Within r2SCAN+rVV10, the band of the antisymmetric deformation of CH3 bonded to C (12 modes per cell) at the reacting site after the step O-H* + Hf(OiPr)4 → O-Hf(OiPr)3* + iPrOH on α-cristobalite SiO2(101) with 4.9 single silanols per nm² (1.6 nm² cell) (remark: not checked against measurements; the product may have lower forms) is found to have an I$_{IR}$ per cell (E ⊥ surface) of 17 km/mol.